Simulation summary

PET-MAD-S 1.6 (machine-learned potential) predicts that TiCs2F2Cl4 [C2/m, No. 12] has an energy of formation of -2.63 eV per atom.

DFT (r2SCAN) gives aluminium phosphate (AlPO4) [P21, No. 4] a theoretical band gap of 6.30 eV. Measurements on AlPO4 (phase not stated) find an optical gap of 8.1 eV.

hybrid DFT (HSE06) predicts that molybdenum diarsenide (MoAs2) [Cmc21, No. 36] (-2% biaxial strain parallel to (001)) has a density of states within about 0.2 eV of the Fermi level of 0.086 states/eV per atom.

PET-MAD-S 1.6 (machine-learned potential) gives CuRhTi6 [I4/mmm, No. 139] an elastic constant C44 of 83.47 GPa, a Poisson's ratio (Hill average) of 0.320, a longitudinal speed of sound in a polycrystal of 5.564 km/s, a transverse speed of sound in a polycrystal of 2.863 km/s and an elastic Debye temperature of 380.4 K.